The V_Rh–Ar complex in RhSi (rhodium monosilicide) (space group Pnma) (Ar adjacent to 3 Rh and 5 Si, with off-site displacement of host Si) was studied in RPBE on rescaled r2SCAN geometries (remark: not checked against measurements; the small cell strains the interstitial, raising its energy), where its interstitial Ar–vacancy binding energy without zero-point correction (positive = attractive) equals 3.48 eV and its vacancy trap binding energy for the argon interstitial (attraction positive, r2SCAN ZPVE included) equals 3.48 eV.

Within PBEsol on rescaled r2SCAN geometries, Ar trapped at a vacancy of Ni in Ni3Si (space group Pm-3m) (Ar next to 11 Ni and 1 Si, one Si atom moved from its own site to a site of Ni) (remark: not checked against measurements; the lowest interstitial has a host atom off its site, which may take a high barrier to reach; in the undisturbed crystal it would dissolve less, bind to vacancies more strongly and perhaps move faster; the small cell strains the interstitial, raising its energy) is found to have an interstitial Ar–vacancy binding energy without zero-point correction (positive = attractive) of 4.81 eV and a vacancy trap binding energy for the argon interstitial (attraction positive, r2SCAN ZPVE included) of 4.81 eV.